Computed values

Zr2PdAl(110) surface (space group #123), 6.4 Å thick; LDA; density of states within about 0.2 eV of the Fermi energy: 0.860 states/eV per atom
full-Heusler MgPd2Sb(110) surface, 11.4 Å thick; r2SCAN+SOC; density of states within about 0.2 eV of the Fermi energy: 0.362 states/eV per atom